Calculated properties

compound; system; theory; remark; result
HF* → F* + H* on F-precovered Mo(321) (10.8 F atoms/nm²); cell cross-section 1.11 nm^2; optB88-vdW//rev-vdW-DF2; "the same calculation in rev-vdW-DF2 missed its lab check on clean surfaces' barriers; the barrier may be too high, as the path starts above the reactants' lowest state"; "energy barrier for the surface reaction from the adsorbed initial state 0.72 eV; reverse activation energy relative to the separately adsorbed products 1.41 eV; saddle-point energy with respect to the gaseous reactant 0.43 eV"
dissociation of adsorbed cyclo[C(CHCH)CHCHCHCH] into cyclo[C(CHC)CHCHCHCH]* and H* on Ru(0001); -; RPBE//rev-vdW-DF2; -; energy barrier for the surface reaction from the adsorbed initial state 0.38 eV